Simulation summary

We ran HSE06 on r2SCAN geometries on an H atom (neighbours In at 1.78 Å (which has 4 O), Zn at 1.88 Å (4 O); nearest O at 2.44 and 2.65 Å) at an O vacancy holding one H (charge 0; as H on metal; the missing O was bonded to 2 In and 2 Zn; nearest metals In at 2.0 Å, Zn at 2.2 Å, Zn at 2.2 Å, In at 2.2 Å and Ga at 2.7 Å) in a-InGaZnO4 at a low density of 5.24 g/cm³ (remark: not checked against measurements; a learned potential made the glass; it may ionize in a larger cell; this form is never the stable one in HSE06) and found that its one-third of the trace of the ¹H hyperfine tensor is 18.9 MHz, its ¹H A-tensor principal value (smallest by absolute value) is 15.5 MHz, its principal ¹H hyperfine coupling constant of intermediate magnitude is 16.3 MHz and its largest-magnitude principal value of the ¹H hyperfine tensor is 25.1 MHz.